Computed values

formula	symmetry	method	remark	result
monoclinic Na3NpSb2Se6	#12	r2SCAN+rVV10 shifted to the HSE06 gap	-	refractive index at long wavelengths 2.91; electronic permittivity 8.45; refractive index at 589 nm 3.31; birefringence at long wavelengths 0.257; birefringence at 589 nm 0.398; onset of direct absorption at 1 per μm 2.34 eV
tetragonal CuSnSeF	#129	r2SCAN	-	hole mass (in the ab plane) 0.48 m_e; hole mass (along c) 6.6 m_e
orthorhombic C4H4CuO6	#18	r2SCAN+rVV10	-	gap slope with pressure -31.3 meV/GPa; calculated gap slope with log volume 1.47 eV; calculated least direct gap slope with log volume 1.54 eV; log moment slope with log volume 0.00; hydrostatic bulk modulus 47.0 GPa
Ba2Zn3InAl4	P-4m2	r2SCAN	-	resistivity times mean free path along worst axis 29.1 ×10⁻¹⁶ Ω m²
rhombohedral Sc4SeS2	#166	r2SCAN	metallic, and in good metals electrons carry most of the heat	bulk over shear modulus 1.83; longitudinal sound speed 6.22 km/s; transverse sound speed 3.50 km/s; mean sound speed 3.89 km/s; Debye temperature 428 K; minimum lattice thermal conductivity 1.0 W/(m K)
rhombohedral La4BiTe3	#166	r2SCAN+rVV10	-	absorption of a small sphere in water (400 to 700 nm) 14 μm²/μm³; absorption of a small sphere in water (700 to 1350 nm) 19 μm²/μm³
triclinic C9H12N4O	#2	r2SCAN+rVV10	-	energy above hull 203 meV/atom; cohesive energy 4.71 eV/atom; density 1.44 g/cm³
Y3Zr3NiTe2	P-62m	r2SCAN	-	states at the Fermi level per eV per atom of its element (Y 4d) 0.74; states at the Fermi level per eV per atom of its element (Zr 4d) 0.87; states at the Fermi level per eV per atom of its element (Ni 3d) 0.50; states at the Fermi level per eV per atom of its element (Te 5s) 0.003; states at the Fermi level per eV per atom of its element (Te 5p) 0.031